Crystal, Symmetry, Theory, Result
TiGeSb, P4/nmm, r2SCAN+rVV10, lowest mode Grüneisen parameter among Γ-point phonons above 50 cm⁻¹ 1.48; Grüneisen constant of the highest-wavenumber vibration at the Brillouin zone centre 1.85; Raman pressure coefficient ∂ω/∂p (highest-frequency Raman line) 4.44 cm⁻¹ per GPa; pressure coefficient of the highest zone-center phonon frequency 4.44 cm⁻¹ per GPa; highest Γ-point phonon frequency without LO–TO splitting 266 cm^-1; bulk modulus K under hydrostatic loading 111 GPa
alpha-BaHf(PO4)2, -, r2SCAN, lowest mode Grüneisen parameter among Γ-point phonons above 50 cm⁻¹ -3.45; Grüneisen constant of the highest-wavenumber vibration at the Brillouin zone centre 0.19; pressure coefficient of the highest zone-center phonon frequency 4.13 cm⁻¹ per GPa; highest Γ-point phonon frequency without LO–TO splitting 1201 cm^-1; dω/dP of the highest-frequency Raman mode 4.13 cm⁻¹ per GPa; bulk modulus K under hydrostatic loading 54 GPa
hafnium copper germanide (Hf2CuGe2), P4/mbm, r2SCAN, lowest mode Grüneisen parameter among Γ-point phonons above 50 cm⁻¹ 1.29; Grüneisen constant of the highest-wavenumber vibration at the Brillouin zone centre 1.49; pressure coefficient of the highest zone-center phonon frequency 3.09 cm⁻¹ per GPa; highest Γ-point phonon frequency without LO–TO splitting 291 cm^-1; Raman pressure coefficient ∂ω/∂p (highest-frequency Raman line) 3.09 cm⁻¹ per GPa; bulk modulus K under hydrostatic loading 141 GPa
PrBO3, Pnma, r2SCAN, lowest mode Grüneisen parameter among Γ-point phonons above 50 cm⁻¹ -0.24; Grüneisen constant of the highest-wavenumber vibration at the Brillouin zone centre 0.37; pressure coefficient of the highest zone-center phonon frequency 4.45 cm⁻¹ per GPa; highest Γ-point phonon frequency without LO–TO splitting 1393 cm^-1; dω/dP of the highest-frequency Raman mode 4.45 cm⁻¹ per GPa; bulk modulus K under hydrostatic loading 116 GPa